Calculated properties

compound; space group; system; method; remark; result
2H-NbSe2; -; S at the Se position, 1/16 substitution; DFT-LDA; doubtful: it includes the strain energy of another functional's geometry; substitution energy -0.54 eV
monoclinic Ti10NiSnSb4; C2; neutral Ti vacancy defect (6-fold site), supercell size: 32 atoms; optPBE-vdW; -; DOS within ~0.4 eV of E_F 1.187 states/eV per atom
triclinic Bi2S3; P-1; neutral S vacancy defect (5-fold site), S-rich environment, 30 atoms per supercell; r2SCAN+D4; -; formation enthalpy 2.30 eV
monoclinic TaNb2Se6H3; Cm; -; optB88-vdW; -; "directionally averaged hole effective mass (harmonic mean) 1.230 m₀; mixing enthalpy with respect to R3m TaSe2H and R3m NbSe2H -0.757 meV/atom"
orthorhombic Ti2NbCo8Al; Fmmm; -; SevenNet-0 (machine-learned potential); -; bulk elastic modulus 176 GPa
triclinic Pb4S3Se; P-1; neutral Se antisite on the S site (site 2 of 4), relative to the pure elements, supercell of 32 atoms; r2SCAN meta-GGA; -; formation enthalpy 0.06 eV
monoclinic NbRh; P21/m; (110) face, 9.5 Å thick film; GAM; -; WF 4.10 eV
orthorhombic SrBiAs; Cmcm; neutral Bi vacancy defect, relative to the pure elements, supercell of 30 atoms; vdW-DF3-opt1; doubtful: it includes the strain energy of another functional's geometry; formation enthalpy 0.90 eV
hexagonal TaZn3; P63/mmc; (10-11) face, 9.4 Å thick film; r2SCAN meta-GGA; -; "average nearest-neighbor distance 2.612 angstrom; vertical distance between the film's topmost and bottommost nuclei 8.845 angstrom; shortest interatomic distance 2.499 angstrom"
Ta3WRu2; Imma; -; PET-OMAD-S (machine-learned potential); -; formation energy -0.30 eV atom⁻¹
trigonal La2Pt2SbP; P3m1; neutral Sb vacancy defect, supercell size: 24 atoms; GGA-PBEsol; -; DOS within ~0.4 eV of E_F 0.458 states/eV per atom
Na2CoSnO4; P2/m; Sb substituting for Sn, 1 in 4; HSE03; doubtful: the moment doesn't fit the electron count, so bands are partly filled on this k-mesh; "calculated maximum gap around the Fermi energy 2.402 eV; calculated energy of the lowest unoccupied state relative to the highest occupied state 0.000 eV; total spin magnetic moment of the cell 12 μB; highest spin magnetic moment among all atomic sites 2.678 μB"
tetragonal Ni5InP; P4/mmm; As at the P position, 1/4 substitution; HSE06 hybrid DFT; -; DOS within ~0.4 eV of E_F 0.172 states/eV per atom
scheelite-type CaMoO4; -; Na at the Mo position, 1/4 substitution; r2SCAN meta-GGA; -; "total spin magnetic moment of the cell 5 μB; highest spin magnetic moment among all atomic sites 1.115 μB"
orthorhombic Mg2MnGaN4; Pmn21; -; OFR2; -; "calculated maximum gap around the Fermi energy 0.335 eV; calculated energy of the lowest unoccupied state relative to the highest occupied state 0.335 eV"
ordered pyrite NaO2; -; (001) face, 10.9 Å thick film; r2SCAN meta-GGA; -; electron affinity (EA) 3.28 eV
Li2HfCl6; -; sheet; HSE12s; -; IP 9.30 eV
monoclinic RbO3; P21/c; (001) face, 11.2 Å thick film; EV93; -; IP 3.61 eV
hexagonal Sc6PdSi2; P-62m; (10-10) face, 6.3 Å thick film; r2SCAN meta-GGA; -; "average nearest-neighbor distance 2.695 angstrom; vertical distance between the film's topmost and bottommost nuclei 4.976 angstrom; shortest interatomic distance 2.641 angstrom"
rhombohedral ZnCdSn2O6; R3; -; PBEsol+D3; -; calculated band-gap energy 0.75 eV
HfAu4Ga; -; (100) slab, approximately 7 Å in thickness, {110}-oriented in the parent tetragonal frame, nickel in place of the outermost gold; GGA-PBEsol; -; "average nearest-neighbor distance 2.550 angstrom; vertical distance between the top and bottom atoms 4.609 angstrom; distance from a substituted site to the nearest host atom in the film 2.381 angstrom"
wurtzite GaP; -; Co at the Ga position, 1/18 substitution; BEEF-vdW; doubtful; substitution energy 1.63 eV
hexagonal Nb4AgSnC2; P-6m2; neutral Ag vacancy defect, supercell size: 32 atoms; r2SCAN meta-GGA; -; "avg. 1NN radial relaxation around the defect (+ outward, − inward) -0.012 angstrom; max. displacement of host atoms 0.053 angstrom"
tetragonal Mn2Hg5; P4/mbm; (100) face, 9.7 Å thick film; DFT-LDA; doubtful: it includes the strain energy of another functional's geometry; specific surface energy 1.48 J m-2